DFT results

Formula  Symmetry  System  Functional  Remark  Common logarithm of the equilibrium Cl-to-host atom ratio in solid solution at 100 °C  Common logarithm of the equilibrium Cl-to-host atom ratio in solid solution at 400 °C  Common logarithm of the equilibrium Cl-to-host atom ratio in solid solution at 800 °C
Pt (platinum)  Fm-3m  Clᵢ, under 1 bar of Cl2, if no compound forms  r2SCAN+rVV10 on rescaled r2SCAN geometries  not checked against measurements; run without spin, though r2SCAN would give the crystal moments; the small cell strains the interstitial, raising its energy  -76.3  -44.4  -29.6
RuSi (ruthenium monosilicide)  Pm-3m  Clᵢ, under 1 bar of Cl2, if no compound forms  r2SCAN meta-GGA  not checked against measurements; the small cell strains the interstitial, raising its energy  -124.6  -71.1  -46.3
NiAl (nickel monoaluminide)  Pm-3m  Clᵢ, under 1 bar of Cl2, if no compound forms  RPBE on rescaled r2SCAN geometries  not checked against measurements; the small cell strains the interstitial, raising its energy  -78.6  -45.5  -30.0
Mo (molybdenum)  Im-3m  Clᵢ, under 1 bar of Cl2, if no compound forms  PBEsol on rescaled r2SCAN geometries  not checked against measurements  -83.0  -47.9  -31.5
Ni₃Al (trinickel aluminide)  Pm-3m  Clᵢ, under 1 bar each of HCl and H2, if no compound forms  r2SCAN+rVV10 on rescaled r2SCAN geometries  not checked against measurements; run without spin, though r2SCAN would give the crystal moments; the small cell strains the interstitial, raising its energy  -72.4  -42.4  -28.3
Ta₂N (ditantalum nitride)  P-31m  Clᵢ, Cl takes a site of N and pushes that atom out, under 1 bar each of HCl and H2, if no compound forms  r2SCAN+rVV10 on rescaled r2SCAN geometries  not checked against measurements; the lowest interstitial has a host atom off its site, which may take a high barrier to reach  -88.5  -51.6  -34.4
Pd (palladium)  Fm-3m  Clᵢ, under 1 bar each of HCl and H2, if no compound forms  r2SCAN meta-GGA  not checked against measurements; run without spin, though r2SCAN would give the crystal moments  -60.4  -35.9  -24.4
Rh (rhodium)  Fm-3m  vacancy-trapped chlorine, vacancies in equilibrium, under 1 bar each of HCl and H2, if no compound forms  RPBE on rescaled r2SCAN geometries  not checked against measurements  -56.8  -33.0  -21.8
TaN (tantalum nitride)  P-62m  Clᵢ, Cl takes a site of N and pushes that atom out, under 1 bar each of HCl and H2, if no compound forms  r2SCAN meta-GGA  not checked against measurements; the small cell strains the interstitial, raising its energy  -108.5  -62.5  -41.1
TiN (titanium nitride)  Fm-3m  Clᵢ, Cl takes a site of N and pushes that atom out, under 1 bar each of HCl and H2, if no compound forms  r2SCAN meta-GGA  not checked against measurements; the small cell strains the interstitial, raising its energy  -132.0  -75.2  -48.7
Mo₃Al  Pm-3n  Clᵢ, under 1 bar of Cl2, if no compound forms  RPBE on rescaled r2SCAN geometries  not checked against measurements  -92.3  -53.4  -35.2
Ni (nickel)  Fm-3m  vacancy-trapped chlorine, ferromagnetic, vacancies in equilibrium, under 1 bar each of HCl and H2, if no compound forms  PBEsol on rescaled RPBE geometries  not checked against measurements  -43.8  -25.7  -17.2